{"formula": "(100) MoTa surface", "sg": "C2/m", "case": "4.0 Å film", "xc": "hybrid DFT (HSE06)", "calculated band gap [eV]": 0.00}
{"formula": "CoMo2W2", "sg": "Cm", "xc": "PET-OMat-S (machine-learned potential)", "remark": "without LO-TO splitting", "maximum zone-center phonon frequency (no LO-TO splitting) [1/cm]": 235}
{"formula": "YPd6Cu6", "sg": "C2/m", "case": "neutral B interstitial, 26-atom cell, from the pure elements", "xc": "MACE-MPA-0 (machine-learned potential)", "energy of formation [eV]": 0.28}
{"formula": "GaCrMgS4", "sg": "Imma", "case": "neutral Ga-on-Cr antisite (GaCr), 28-atom cell", "xc": "GW (G0W0@r2SCAN)", "calculated widest band gap in the vicinity of the Fermi level [eV]": 1.934, "calculated E_gap (HOMO-LUMO) [eV]": 1.934}
{"formula": "(100) VCuK2Se4 surface", "sg": "Fddd", "case": "5.5 Å film", "xc": "hybrid DFT (HSE06)", "electron affinity [eV]": 3.23}
{"formula": "Ir3Ni", "case": "(100) film, about 8 Å thick, with Be for the outermost Ir", "xc": "hybrid DFT (HSE06)", "average DOS within approximately ±0.2 eV of the Fermi level [states/eV per atom]": 0.392}
{"formula": "Hf5MoRu4", "sg": "P4/mmm", "case": "(110) surface, 6.8 Å film", "xc": "hybrid DFT (HSE06)", "calculated band gap [eV]": 0.00}
{"formula": "BaAg2GeS4", "sg": "I222", "case": "(001) surface, 11.9 Å film", "xc": "hybrid DFT (HSE06)", "ionization energy [eV]": 5.68}
{"formula": "dihafnium silicide", "case": "(10-10) slab, about 12 Å thick, with Zr for the outermost Hf", "xc": "HSE12s", "average DOS within approximately ±0.2 eV of the Fermi level [states/eV per atom]": 0.535}
{"formula": "BaGeP2", "sg": "I-42d", "xc": "DFT (PBEsol)", "reciprocal of the direction-averaged inverse hole effective mass [mₑ]": 0.343, "Voigt–Reuss–Hill shear modulus [GPa]": 23.53, "Young's modulus (Voigt–Reuss–Hill average) [GPa]": 61.18, "elastic stiffness coefficient c11 [GPa]": 111.2, "elastic stiffness coefficient c12 [GPa]": 54.99, "elastic stiffness coefficient c13 [GPa]": 29.64}
{"formula": "InGa2P3", "sg": "C2/m", "case": "(100) surface, 6.0 Å film", "xc": "DFT (PBEsol)", "surface energy γ [J m-2]": 0.75}
{"formula": "B2 nickel monoaluminide", "xc": "PBEsol+DMFT", "largest local d moment surviving at long times in the paramagnet [μB]": 0.040, "max. instantaneous d moment [μB]": 0.931}